DFT results

1. GaAlSb2 (P-4m2), Er on Al's site, an ordered alloy: r2SCAN+rVV10 with HSE06 band edges only stable charge 0.00 e
2. monoclinic ZrO2 (P21/c), Ru on Zr's site, charge -3, spin 1/2, about C1 symmetry, nucleus: Zr with 7 O at 2.01 to 2.30 Å and 1 Ru at 2.79 Å, 2.79 Å from the atom with the most spin: PBEsol on HSE06 geometries (remark: hardly checked against measurements for such a metal; this charge is never the stable one; the isotropic part lacks core polarization) axial ⁹¹Zr hyperfine coupling b (A∥ = a + 2b) 0.66 MHz
3. aqueous-phase Ge–N bond scission by F⁻ in the model cluster GeF3-NH2 for the oxidised surface of germanium nitride, with 3 extra explicit water molecules and 1 M etchant, via an associative route: PBE0-D3(BJ)/SMD//B3LYP-D4 (remark: this method missed its lab check; the change with temperature is unreliable) log10 of the Eyring rate per bond in s⁻¹ (80 °C, 1 mol/L of etchant) 2.5
4. α-cristobalite SiO2(101) surface with 4.9 single silanol groups per nm², band of the O-H stretch of OH bonded to Hf (the 3rd highest in wavenumber of 3 such; one mode per cell) at the reacting site before the step Hf-O-H* + AlMe3 → Hf-O-AlMe2* + CH4 (earlier: HfCl4 binds at O-H and loses Cl as HCl, then H2O replaces the grafted group's Cl with OH, releasing HCl (three times)), simulation cell of 1.6 nm²: GGA-PBEsol (remark: not checked against measurements) infrared intensity (per cell, field normal to the surface) 23 km/mol